First-principles data

MnPtSO₆ in P3̄1c, #163
functional: r2SCAN+U
formation energy from the elements: -1.15 eV per atom

rhombohedral germanium(II) selenide
functional: r2SCAN+D4
formation energy from the elements: -0.19 eV per atom
measured: GeSe (Pnma): formation enthalpy = -50.3 kJ/mol (298.15 K, fluorine combustion calorimetry)

AgAlTe₂ (silver aluminum ditelluride) in I4̄2d, #122
functional: HSE
formation energy from the elements: -0.50 eV per atom

Sc2CuSi2 in C2/m
functional: r²SCAN
formation energy from the elements: -0.74 eV per atom

erbium silver oxide ErAgO₂ in R3̄m, #166
functional: HSE
formation energy from the elements: -2.40 eV per atom

ilmenite-type ZnTiO3 in R-3
functional: r2SCAN+U
formation energy from the elements: -2.67 eV per atom
measured: formation enthalpy = -309.1 kcal/mol (298 K)

HfFeAl₅ intermetallic in P4/mmm, #123
functional: r²SCAN
formation energy from the elements: -0.34 eV per atom

InNbS2 in P-6m2
functional: r²SCAN
formation energy from the elements: -1.01 eV per atom

Ho4NiGa12 in Im-3m
functional: r²SCAN
formation energy from the elements: -0.60 eV per atom

CdAlSbS in Pmn2₁, #31
functional: r²SCAN
formation energy from the elements: -0.58 eV per atom

silver gold sulfide AgAuS₂ in C2/m, #12
functional: r²SCAN
formation energy from the elements: -0.12 eV per atom

manganese tin fluoride MnSnF₆ in R3̄, #148
functional: r2SCAN+rVV10
formation energy from the elements: -2.85 eV per atom